DFT results

Formula, Space group, Case, Functional, Remark, Result
LiSb, "P4/mmm, tetragonal", "neutral H interstitial, 32-site supercell", r²SCAN, doubtful, electronic DOS in a window of about ±0.4 eV centered on the Fermi energy 0.298 states/eV per atom
AlMo3C2N2, P-3m1, "O substituting for N, 25% O", r²SCAN, -, electronic DOS in a window of about ±0.4 eV centered on the Fermi energy 0.247 states/eV per atom
HfTaZr6Si8, "Pm, monoclinic", -, r²SCAN, -, electronic DOS in a window of about ±0.4 eV centered on the Fermi energy 0.295 states/eV per atom
TiMoS4, P-6m2, "N substituting for S (next to 3 Ti), 1 in 16", LDA, "doubtful: the average over energy may be far from the value at the Fermi level itself, and can even change the other way", electronic DOS in a window of about ±0.4 eV centered on the Fermi energy 0.200 states/eV per atom
Sr2MnFeO6, Fm-3m, "Cr substituting for Mn, 1 in 4", PBE, doubtful, electronic DOS in a window of about ±0.4 eV centered on the Fermi energy 0.346 states/eV per atom; spin polarisation near the Fermi level 5.32 %; net magnetic moment of the simulation cell (spin only) 22.89 μ_B; maximum spin magnetic moment on a single atom 2.955 μ_B
In4Te3, "R-3m, rhombohedral", -, optB86b-vdW, -, electronic DOS in a window of about ±0.4 eV centered on the Fermi energy 0.436 states/eV per atom
SnGe, R-3m, "Ga substituting for Sn, 1 in 14", PBE, -, electronic DOS in a window of about ±0.4 eV centered on the Fermi energy 0.148 states/eV per atom
Au, -, -, PW91, -, electronic DOS in a window of about ±0.4 eV centered on the Fermi energy 0.316 states/eV per atom